DFT results

compound  symmetry  system  functional  remark  result  experiment
aluminum oxide  R-3, rhombohedral  H_i^0 center, 70-atom cell  PBEsol  -  displacement d_max of the most displaced host atom 0.338 angstrom  -
Hf2ZrS5Te  Cm, monoclinic  -  LDA  doubtful  DOS within ~0.2 eV of EF 0.113 states/eV per atom  -
Zr2Rh (101) surface  I4/mcm, tetragonal  8.4 Å film  PBEsol  -  work function 3.80 eV  -
W2Se3Te  Pmn2_1, orthorhombic  free-standing 2D crystal, 1 layer  LDA  -  hole effective mass mh* harmonically averaged over directions 0.410 mₑ  -
SiGeO4  P2_1, monoclinic  -  PBEsol  -  volume per atom 15.6 Å3/atom  -
AuInTe2 (11-20) surface  P3m1, trigonal  4.5 Å film  PBEsol  -  computed Eg^dir 1.733 eV  -
Te2TiO6  P2_1/c, monoclinic  -  SevenNet-0 (machine-learned potential)  -  formation enthalpy -1.74 eV atom⁻¹  -
HfPt2S6  P-31m, trigonal  free-standing 2D crystal, 2 layers  PBE+D3(BJ)  -  cleaving energy 0.39 J/m2  -
PbBrI  R3m  sheet, 2 layers  LDA  -  computed Eg^dir 2.436 eV  -
PVO4 (100) surface  I-4, tetragonal  7.9 Å film  WC  -  EA 6.30 eV  -
1T-tin(IV) selenide  -  -  LDA  -  computed electronic band gap 0.21 eV  band gap 1.03 eV (n-type)
TiPtSi2 (010) surface  Pmn2_1, orthorhombic  16.4 Å film  PBE+rVV10L  -  work function 4.18 eV  -